Computed values

r2SCAN run on α-Al2O3, copper interstitial (Cu_i), q = +1 (remark: such values missed their lab check, which had only other elements) finished: initial-state contribution to the Al 2p XPS binding-energy shift from the pristine crystal, averaged over 2 atoms 2.2 Å from the defect centre = 0.64 eV, initial-state contribution to the Al 2p XPS binding-energy shift from the pristine crystal, averaged over 6 atoms 2.8 Å from the defect centre = 0.51 eV
scalar-relativistic CCSD(T) run on an isolated pair of neutral Ne and Bi atoms, lowest electronic state found, relative to the separate atoms (remark: not checked against measurements; lacks spin-orbit coupling, which matters here) finished: pair interaction energy at an interatomic distance of 1.5 Å = 13.45 eV, pair interaction energy at an interatomic distance of 1.6 Å = 9.302 eV, pair interaction energy at an interatomic distance of 1.8 Å = 4.862 eV, pair interaction energy at an interatomic distance of 2 Å = 2.918 eV, pair interaction energy at an interatomic distance of 2.2 Å = 1.602 eV, pair interaction energy at an interatomic distance of 2.4 Å = 0.879 eV
HSE06 run on hexagonal BN, phosphorus on the boron site (P_B) finished: emission bandwidth at room temperature for electron capture by a center of charge +1 = 0.77 eV
RPBE run on NO adsorbed on bare W(110), coverage 0.88 per nm², intact (remark: the same calculation in r2SCAN+rVV10 missed its lab check; at best metastable, as a reacted form is lower in r2SCAN+rVV10) finished: E_slab+ads − E_slab − E_ads,free = -3.07 eV
B3LYP-D4/C-PCM run on HF-induced Si–C bond scission in Si(CH3)3–CH3 (low-k OSG cluster model) in water, extra explicit H2O: 3, etchant: 1 mol/L, pathway: direct, no adduct (remark: this method missed its lab check) finished: Gibbs free energy rise ΔG (25 °C, between the two barrier-defining points of ωB97M-V) = 163.6 kJ mol⁻¹
r2SCAN+rVV10//rev-vdW-DF2 run on IrF3 adsorbed on Ir(111) (remark: the same calculation in rev-vdW-DF2 missed its lab check on binding energies) finished: harmonic Gibbs free energy of adsorption at 10 Pa and 200 °C = -3.12 eV, harmonic Gibbs free energy of adsorption at 10 Pa and 300 °C = -2.83 eV, harmonic Gibbs free energy of adsorption at 10 Pa and 400 °C = -2.54 eV
r2SCAN+rVV10 run on amorphous SiO2 with 4.1 OH per nm², band of the antisymmetric Si-O stretch of O bonded to two Si (mixed with the bend of OH bonded to Si; one mode per cell) at the reacting site before the step O-H* + O-SiMe2(NMe2)* → (O)2SiMe2* + HNMe2 (earlier: SiMe2(NMe2)2 binds at O-H and loses NMe2 as HNMe2), 1.5 nm² cell (remark: not checked against measurements; one small patch, and a learned potential made the glass) finished: IR intensity per cell with the field normal to the surface = 140 km/mol
harmonic transition-state theory on rev-vdW-DF2 run on Al(CH3)Cl* dissociation to Al(CH3)* + Cl* at the (0001) surface of ruthenium (remark: this method missed its lab check on barriers) finished: log10 of the forward rate constant in s⁻¹ at 200 °C = 12.2, log10 of the forward rate constant in s⁻¹ at 300 °C = 12.2, log10 of the forward rate constant in s⁻¹ at 400 °C = 12.2, log10 of the site-normalized backward rate constant in s⁻¹ at unit coverages, 300 °C = 8.6
transition-state theory on ωB97M-V//r2SCAN+rVV10 run on amorphous HfO2 surface with an OH density of 6.7 nm⁻², reaction O-H* + Ru(EtCp)2 → O-Ru(EtCp)* + EtCpH (Ru(EtCp)2 = bis(ethylcyclopentadienyl)ruthenium) at a full inhibitor layer of butylphosphonic acid (bound by BuPO3H2 + OH* → PC4H10O3* + H2O; 3.3 per nm²), less one molecule per cell,, 10 Pa gas pressure, 1.19 nm² cell (remark: not checked against measurements; an unconfirmed saddle; one patch of a glass that a learned potential made; with estimated vibrations) finished: Arrhenius parameter Ea for the rate constant from the adsorbed state at 250 °C = 2.34 eV, lg(k/s⁻¹) for the reaction starting from the adsorbed state, 250 °C = -10.3, log10 of the reverse rate constant in s⁻¹ at 250 °C = 11.5, log10 γ (γ = reaction probability per collision) at 250 °C = -15.1
HSE06 on r2SCAN geometries run on a-In–Ga–Zn–O with cation ratio In:Ga:Zn = 2:1:1, Ga atom (neighbours O at 1.81, 1.81 and 1.85 Å; nearest metal Zn at 2.62 Å; 2.45 Å from the defect) with the most spin in its sphere at an O vacancy holding one H (charge 0; as H on metal; the missing O was bonded to 3 In and 1 Ga; nearest metals In at 1.8 Å, In at 2.4 Å, Ga at 2.5 Å, In at 3.5 Å and In at 3.6 Å) (remark: not checked against measurements; a learned potential made the glass; this method's Ga and In couplings were 30 to 70% too small in two measured radicals; the isotropic part lacks core polarization; this form is never the stable one in HSE06) finished: isotropic hyperfine coupling a_iso of gallium-69 = 1058 MHz, ⁶⁹Ga hyperfine tensor principal component with the smallest absolute value = 989 MHz, principal value of A(⁶⁹Ga) with the second-largest magnitude = 991 MHz, principal value of A(⁶⁹Ga) with the largest magnitude = 1195 MHz
ωB97M-V without VV10//ωB97X-D3(BJ) run on gaseous [AlMe2(OiPr)]2, name: isopropoxodimethylaluminium dimer finished: permanent dipole moment = 0.09 D
a collision-limit estimate on ωB97M-V//PBE0-D3(BJ) run on gas-phase reaction IrCl(PF3)2 → IrCl(PF3) + PF3 (remark: not checked against measurements; unsure, as CCSD(T) disagrees; spin-orbit coupling is treated only roughly) finished: log₁₀ of the upper-bound high-pressure-limit rate coefficient in s⁻¹ at 200 °C = -6.0, log₁₀ of the upper-bound high-pressure-limit rate coefficient in s⁻¹ at 300 °C = -1.4, log₁₀ of the upper-bound high-pressure-limit rate coefficient in s⁻¹ at 400 °C = 1.8
r2SCAN run on O vacancy in the interfacial region of orthorhombic Hf0.5Zr0.5O2(100) on amorphous Al2O3, site in the amorphous Al2O3 film, 0.0 Å off interface 1, bonds to 2 aluminum, 1 hafnium and 1 zirconium (remark: one site in one model; shallow levels aren't counted; a lower structure may be missing) finished: preferred charge state with EF at the top of the valence band of orthorhombic Hf0.5Zr0.5O2 = 2 e, q_stable at EF = E_CBM of orthorhombic Hf0.5Zr0.5O2 = 0.00 e
optB88-vdW//rev-vdW-DF2 run on elementary step *CHNH2 → *CHNH + *H over Sc/Si-terminated ScSi(010) (lattice parameters ordered c < a < b) (remark: the same calculation in rev-vdW-DF2 missed its lab check) finished: activation energy (Ea) relative to the adsorbed reactant state = 0.83 eV
r2SCAN run on Si (Fd-3m) substitutionally doped with 1.5×10²¹ cm⁻³ N (3.12 at.%), regular array of uncharged dopant atoms, r2SCAN-optimized cell of the undoped host, site point group 3m, spin-orbit effects omitted (remark: not checked against measurements; another form is close in energy, and other methods may prefer it; other states lie between the host-like edges) finished: energy separation of filled and empty bands in the doped crystal at the calculated k-points = 0.260 eV
DD-RSH-CAM run on beta-Si3N4 (P63/m), aluminum on the silicon site (Al_Si) (remark: a further charge may be stable; this method missed its lab check) finished: maximum stable charge state = 0.00 e, q_min (lowest stable charge state) = -1 e